Within r²SCAN, an O atom (bonded to 3 In and 1 Ga; to 2 In and 1 Ga without the defect; 3.33 Å from the defect) at interstitial H (charge +1; as a hydroxyl; nearest metals Ga at 2.6 Å, In at 2.7 Å, In at 2.7 Å, Ga at 3.0 Å and Zn at 3.4 Å) in amorphous InGaZnO4 (remark: not checked against measurements; a learned potential made the glass; includes a lasting rearrangement of the glass; without the cell's charged background, about 0.2 eV higher per unit of positive charge; with the core hole its sign may differ) is found to have an initial-state O 1s binding-energy shift (relative to its element's mean in the defect-free film) of -0.19 eV and an initial-state O 1s binding-energy shift (relative to the same atom without the defect) of 0.23 eV.

Within r²SCAN, an O atom (bonded to 3 In; 3.20 Å from the defect) at interstitial H (charge -1; as H on metal; nearest metals In at 1.8 Å, In at 2.0 Å, In at 3.0 Å, In at 3.4 Å and Ga at 3.5 Å) in amorphous In-Ga oxide (In:Ga = 2:1) (remark: not checked against measurements; a learned potential made the glass; usually not the lowest form at this charge; includes a lasting rearrangement of the glass; without the cell's charged background, about 0.2 eV higher per unit of positive charge; with the core hole its sign may differ) is found to have an initial-state O 1s binding-energy shift (relative to its element's mean in the defect-free film) of -0.29 eV and an initial-state O 1s binding-energy shift (relative to the same atom without the defect) of 0.00 eV.

An O atom (bonded to 3 In and 1 Zn; 3.06 Å from the defect) at an O vacancy (charge +2; the missing O was bonded to 2 In and 1 Ga; nearest metals In at 1.4 Å, In at 2.5 Å, Zn at 2.9 Å, Ga at 3.0 Å and Zn at 3.3 Å) in a-InGaZnO (In:Ga:Zn = 5:1:3) was studied in r²SCAN (remark: not checked against measurements; a learned potential made the glass; includes a lasting rearrangement of the glass; without the cell's charged background, about 0.2 eV higher per unit of positive charge; with the core hole its sign may differ), where its initial-state O 1s binding-energy shift (relative to its element's mean in the defect-free film) equals -0.17 eV and its initial-state O 1s binding-energy shift (relative to the same atom without the defect) equals -0.42 eV.

Within r²SCAN, an O atom (neighbours Ga at 1.86 Å (which has 4 O), Ga at 1.86 Å (5 O), In at 2.25 Å (6 O)) in a-InGaZnO (In:Ga:Zn = 1:2:1) (quenched, defect-free, sample ID 7) (remark: not checked against measurements; a learned potential made the glass) is found to have an initial-state O 1s binding-energy shift (relative to its element's mean in the defect-free film) of -0.21 eV.

An O atom (bonded to 4 In; 3.94 Å from the defect) at interstitial H (charge -1; as H on metal; nearest metals In at 1.8 Å, In at 2.6 Å, In at 2.9 Å, In at 3.0 Å and In at 3.1 Å) in a-InGaZnO (In:Ga:Zn = 10:1:1) was studied in r²SCAN (remark: not checked against measurements; a learned potential made the glass; the structure isn't a minimum in HSE06; usually not the lowest form at this charge; without the cell's charged background, about 0.2 eV higher per unit of positive charge; with the core hole its sign may differ), where its initial-state O 1s binding-energy shift (relative to its element's mean in the defect-free film) equals 0.07 eV and its initial-state O 1s binding-energy shift (relative to the same atom without the defect) equals -0.03 eV.

An O atom (bonded to 2 In and 1 Zn; 3.90 Å from the defect) at interstitial H (charge -1; as a hydroxyl; nearest metals Zn at 2.5 Å, In at 2.5 Å, Zn at 2.6 Å, In at 2.7 Å and Zn at 2.7 Å) in indium zinc oxide (amorphous, 1 In per 3 Zn) was studied in r²SCAN (remark: not checked against measurements; a learned potential made the glass; it may ionize in a larger cell; metals trap two of the electrons, and in HSE06 such forms are almost never as stable as charge +1; without the cell's charged background, about 0.2 eV higher per unit of positive charge; with the core hole its sign may differ), where its initial-state O 1s binding-energy shift (relative to its element's mean in the defect-free film) equals -0.51 eV and its initial-state O 1s binding-energy shift (relative to the same atom without the defect) equals -0.05 eV.

An O atom (bonded to 1 Ga and 2 Zn; 3.56 Å from the defect) (the lower in shift of 2 such) at an O vacancy holding one H (charge +1; as H on metal; the missing O was bonded to 2 Ga and 1 Zn; nearest metals Ga at 1.8 Å, Zn at 2.0 Å, Ga at 2.8 Å, Ga at 3.5 Å and Ga at 3.6 Å) in gallium zinc oxide (amorphous, 1 Ga per 1 Zn) was studied in r²SCAN (remark: not checked against measurements; a learned potential made the glass; without the cell's charged background, about 0.2 eV higher per unit of positive charge; with the core hole its sign may differ), where its initial-state O 1s binding-energy shift (relative to its element's mean in the defect-free film) equals -0.57 eV and its initial-state O 1s binding-energy shift (relative to the same atom without the defect) equals 0.04 eV.

An O atom (bonded to 2 Ga and 1 Zn; to 3 Ga without the defect; 1.51 Å from the defect) at an O vacancy (charge +2; the missing O was bonded to 1 Ga and 2 Zn; nearest metals Zn at 1.8 Å, Ga at 1.9 Å, Zn at 2.2 Å, Ga at 3.1 Å and Zn at 3.4 Å) in gallium zinc oxide (amorphous, 1 Ga per 2 Zn) was studied in r²SCAN (remark: not checked against measurements; a learned potential made the glass; includes a lasting rearrangement of the glass; without the cell's charged background, about 0.2 eV higher per unit of positive charge; with the core hole its sign may differ), where its initial-state O 1s binding-energy shift (relative to its element's mean in the defect-free film) equals 0.55 eV and its initial-state O 1s binding-energy shift (relative to the same atom without the defect) equals -0.12 eV.

An O atom (bonded to 4 Zn; 2.71 Å from the defect) at an O vacancy with one H 2.4 Å away (charge -1; as H on metal; the missing O was bonded to 4 Zn; the metals nearest to the vacant site are Zn at 1.6 Å, Zn at 1.6 Å, Zn at 1.8 Å, Zn at 2.3 Å and Zn at 3.2 Å) in gallium zinc oxide (amorphous, 1 Ga per 5 Zn) was studied in r²SCAN (remark: not checked against measurements; a learned potential made the glass; the structure isn't a minimum in HSE06; it may ionize in a larger cell; metals trap two of the electrons, and in HSE06 such forms are almost never as stable as charge +1; without the cell's charged background, about 0.2 eV higher per unit of positive charge; with the core hole its sign may differ), where its initial-state O 1s binding-energy shift (relative to its element's mean in the defect-free film) equals 0.01 eV and its initial-state O 1s binding-energy shift (relative to the same atom without the defect) equals -0.15 eV.

Within r²SCAN, an O atom (bonded to 2 In and 1 Zn; to 3 In and 1 Zn without the defect; 1.53 Å from the defect) at interstitial H (charge +1; as a hydroxyl; nearest metals Ga at 2.3 Å, In at 2.7 Å, In at 2.7 Å, In at 2.9 Å and In at 2.9 Å) in a-InGaZnO (In:Ga:Zn = 3:1:2) (remark: not checked against measurements; a learned potential made the glass; includes a lasting rearrangement of the glass; without the cell's charged background, about 0.2 eV higher per unit of positive charge; with the core hole its sign may differ) is found to have an initial-state O 1s binding-energy shift (relative to its element's mean in the defect-free film) of -0.45 eV and an initial-state O 1s binding-energy shift (relative to the same atom without the defect) of -0.06 eV.

An O atom (bonded to 1 In and 2 Ga; 2.91 Å from the defect) (the higher in shift of 2 such) at an O vacancy (charge 0; the missing O was bonded to 1 In and 2 Ga; nearest metals Ga at 1.5 Å, In at 1.5 Å, Ga at 2.5 Å, Ga at 3.3 Å and In at 3.4 Å) in indium gallium oxide (amorphous, 1 In per 2 Ga) was studied in r²SCAN (remark: not checked against measurements; a learned potential made the glass; with the core hole its sign may differ), where its initial-state O 1s binding-energy shift (relative to its element's mean in the defect-free film) equals 0.80 eV and its initial-state O 1s binding-energy shift (relative to the same atom without the defect) equals 0.25 eV.

An O atom (bonded to 3 In; 2.86 Å from the defect) at interstitial H (charge -1; as H on metal; nearest metals Zn at 1.6 Å, In at 2.0 Å, In at 3.3 Å, In at 3.3 Å and Zn at 3.4 Å) in a-InGaZnO (In:Ga:Zn = 5:1:6) was studied in r²SCAN (remark: not checked against measurements; a learned potential made the glass; usually not the lowest form at this charge; without the cell's charged background, about 0.2 eV higher per unit of positive charge; with the core hole its sign may differ), where its initial-state O 1s binding-energy shift (relative to its element's mean in the defect-free film) equals -0.53 eV and its initial-state O 1s binding-energy shift (relative to the same atom without the defect) equals 0.12 eV.

Within r²SCAN, an O atom (bonded to 2 In and 1 Ga; 3.06 Å from the defect) at an O vacancy holding one H (charge -1; as H on metal; the missing O was bonded to 4 In; nearest metals In at 2.0 Å, In at 2.1 Å, In at 2.3 Å, In at 2.4 Å and In at 3.8 Å) in indium gallium oxide (amorphous, 1 In per 1 Ga) (remark: not checked against measurements; a learned potential made the glass; it may ionize in a larger cell; metals trap two of the electrons, and in HSE06 such forms are almost never as stable as charge +1; without the cell's charged background, about 0.2 eV higher per unit of positive charge; with the core hole its sign may differ) is found to have an initial-state O 1s binding-energy shift (relative to its element's mean in the defect-free film) of -0.24 eV and an initial-state O 1s binding-energy shift (relative to the same atom without the defect) of 0.05 eV.

An O atom (bonded to 2 In and 1 Ga; 3.36 Å from the defect) at an O vacancy with one H 2.2 Å away (charge -1; as H on metal; the missing O was bonded to 4 In; the metals nearest to the vacant site are In at 1.8 Å, In at 2.0 Å, In at 2.4 Å, In at 2.6 Å and In at 3.7 Å) in a-InGaZnO (In:Ga:Zn = 3:1:1) was studied in r²SCAN (remark: not checked against measurements; a learned potential made the glass; it may ionize in a larger cell; metals trap two of the electrons, and in HSE06 such forms are almost never as stable as charge +1; without the cell's charged background, about 0.2 eV higher per unit of positive charge; with the core hole its sign may differ), where its initial-state O 1s binding-energy shift (relative to its element's mean in the defect-free film) equals 0.10 eV and its initial-state O 1s binding-energy shift (relative to the same atom without the defect) equals -0.04 eV.

Within r²SCAN, an O atom (bonded to 2 In and 2 Ga; to 1 In and 2 Ga without the defect; 3.45 Å from the defect) at an O vacancy (charge +2; the missing O was bonded to 1 In and 2 Ga; nearest metals Ga at 2.6 Å, In at 2.6 Å, Ga at 2.8 Å, Ga at 3.0 Å and Ga at 3.2 Å) in a-InGaZnO (In:Ga:Zn = 1:4:1) (remark: not checked against measurements; a learned potential made the glass; without the cell's charged background, about 0.2 eV higher per unit of positive charge; with the core hole its sign may differ) is found to have an initial-state O 1s binding-energy shift (relative to its element's mean in the defect-free film) of 0.09 eV and an initial-state O 1s binding-energy shift (relative to the same atom without the defect) of 0.40 eV.

Within r²SCAN, an O atom (bonded to 1 In and 3 Zn; 3.81 Å from the defect) at an O vacancy with one H 2.9 Å away (charge -1; as H on metal; the missing O was bonded to 4 Zn; the metals nearest to the vacant site are Zn at 1.5 Å, Zn at 1.6 Å, Zn at 1.8 Å, Zn at 2.3 Å and Zn at 3.2 Å) in indium zinc oxide (amorphous, 1 In per 2 Zn) (remark: not checked against measurements; a learned potential made the glass; it may ionize in a larger cell; metals trap two of the electrons, and in HSE06 such forms are almost never as stable as charge +1; without the cell's charged background, about 0.2 eV higher per unit of positive charge; with the core hole its sign may differ) is found to have an initial-state O 1s binding-energy shift (relative to its element's mean in the defect-free film) of -0.66 eV and an initial-state O 1s binding-energy shift (relative to the same atom without the defect) of -0.20 eV.

Within r²SCAN, an O atom (bonded to 1 In, 2 Ga and 1 Zn; to 1 In and 2 Ga without the defect; 2.64 Å from the defect) at interstitial H (charge -1; as H on metal; nearest metals Ga at 1.7 Å, Zn at 1.7 Å, Ga at 2.5 Å, In at 3.5 Å and In at 3.6 Å) in amorphous In-Ga-Zn oxide (In:Ga:Zn = 2:3:1) (remark: not checked against measurements; a learned potential made the glass; usually not the lowest form at this charge; includes a lasting rearrangement of the glass; without the cell's charged background, about 0.2 eV higher per unit of positive charge; with the core hole its sign may differ) is found to have an initial-state O 1s binding-energy shift (relative to its element's mean in the defect-free film) of 0.01 eV and an initial-state O 1s binding-energy shift (relative to the same atom without the defect) of 0.57 eV.

Within r²SCAN, an O atom (bonded to 3 In; 3.56 Å from the defect) at interstitial H (charge -1; as H on metal; nearest metals Ga at 1.6 Å, In at 2.4 Å, In at 3.1 Å, In at 3.3 Å and Ga at 3.6 Å) in indium gallium oxide (amorphous, 3 In per 1 Ga) (remark: not checked against measurements; a learned potential made the glass; usually not the lowest form at this charge; includes a lasting rearrangement of the glass; without the cell's charged background, about 0.2 eV higher per unit of positive charge; with the core hole its sign may differ) is found to have an initial-state O 1s binding-energy shift (relative to its element's mean in the defect-free film) of -0.30 eV and an initial-state O 1s binding-energy shift (relative to the same atom without the defect) of 0.15 eV.

Within r²SCAN, an O atom (bonded to 4 Zn; 2.77 Å from the defect) at an O vacancy (charge 0; the missing O was bonded to 1 Ga and 3 Zn; nearest metals Ga at 1.6 Å, Zn at 1.7 Å, Zn at 1.8 Å, Zn at 2.7 Å and Zn at 3.0 Å) in a-InGaZnO (In:Ga:Zn = 1:3:6) (remark: not checked against measurements; a learned potential made the glass; with the core hole its sign may differ) is found to have an initial-state O 1s binding-energy shift (relative to its element's mean in the defect-free film) of -0.07 eV and an initial-state O 1s binding-energy shift (relative to the same atom without the defect) of 0.11 eV.

An O atom (bonded to 2 In and 3 Zn; to 2 In and 2 Zn without the defect; 3.20 Å from the defect) at an O vacancy (charge +2; the missing O was bonded to 2 In and 2 Zn; nearest metals Zn at 2.3 Å, Zn at 2.4 Å, In at 2.4 Å, In at 2.7 Å and Zn at 2.9 Å) in indium zinc oxide (amorphous, 1 In per 5 Zn) was studied in r²SCAN (remark: not checked against measurements; a learned potential made the glass; without the cell's charged background, about 0.2 eV higher per unit of positive charge; with the core hole its sign may differ), where its initial-state O 1s binding-energy shift (relative to its element's mean in the defect-free film) equals 0.14 eV and its initial-state O 1s binding-energy shift (relative to the same atom without the defect) equals 0.32 eV.

An O atom (bonded to 1 In, 1 Ga and 1 Zn; to 1 In, 1 Ga and 2 Zn without the defect; 3.95 Å from the defect) at an O vacancy holding one H (charge -1; as H on metal; the missing O was bonded to 2 Ga and 2 Zn; nearest metals Zn at 1.3 Å, Ga at 1.9 Å, Ga at 2.4 Å, Zn at 2.5 Å and Zn at 2.9 Å) in a-InGaZnO (In:Ga:Zn = 1:1:4) was studied in r²SCAN (remark: not checked against measurements; a learned potential made the glass; metals trap two of the electrons, and in HSE06 such forms are almost never as stable as charge +1; without the cell's charged background, about 0.2 eV higher per unit of positive charge; with the core hole its sign may differ), where its initial-state O 1s binding-energy shift (relative to its element's mean in the defect-free film) equals -0.11 eV and its initial-state O 1s binding-energy shift (relative to the same atom without the defect) equals -0.54 eV.

An O atom (bonded to 4 In; to 3 In without the defect; 3.79 Å from the defect) at interstitial H (charge +1; as a hydroxyl; nearest metals Zn at 2.3 Å, Ga at 2.5 Å, In at 2.6 Å, In at 3.4 Å and In at 3.4 Å) in a-InGaZnO (In:Ga:Zn = 4:1:1) was studied in r²SCAN (remark: not checked against measurements; a learned potential made the glass; includes a lasting rearrangement of the glass; without the cell's charged background, about 0.2 eV higher per unit of positive charge; with the core hole its sign may differ), where its initial-state O 1s binding-energy shift (relative to its element's mean in the defect-free film) equals 0.35 eV and its initial-state O 1s binding-energy shift (relative to the same atom without the defect) equals 0.43 eV.

An O atom (bonded to 1 In, 2 Ga and 1 Zn; 3.54 Å from the defect) at interstitial H (charge -1; as a hydroxyl; nearest metals Ga at 2.3 Å, Ga at 2.5 Å, In at 2.6 Å, In at 3.1 Å and In at 3.2 Å) in a-InGaZnO (In:Ga:Zn = 3:2:1) was studied in r²SCAN (remark: not checked against measurements; a learned potential made the glass; metals trap two of the electrons, and in HSE06 such forms are almost never as stable as charge +1; includes a lasting rearrangement of the glass; without the cell's charged background, about 0.2 eV higher per unit of positive charge; with the core hole its sign may differ), where its initial-state O 1s binding-energy shift (relative to its element's mean in the defect-free film) equals -0.04 eV and its initial-state O 1s binding-energy shift (relative to the same atom without the defect) equals -0.36 eV.

Within r²SCAN, an O atom (bonded to 3 In and 1 Zn; 3.45 Å from the defect) at interstitial H (charge +1; as a hydroxyl; nearest metals In at 2.7 Å, In at 2.8 Å, Zn at 2.8 Å, Zn at 2.8 Å and Ga at 3.1 Å) in a-InGaZnO (In:Ga:Zn = 2:1:3) (remark: not checked against measurements; a learned potential made the glass; includes a lasting rearrangement of the glass; without the cell's charged background, about 0.2 eV higher per unit of positive charge; with the core hole its sign may differ) is found to have an initial-state O 1s binding-energy shift (relative to its element's mean in the defect-free film) of 0.28 eV and an initial-state O 1s binding-energy shift (relative to the same atom without the defect) of 0.02 eV.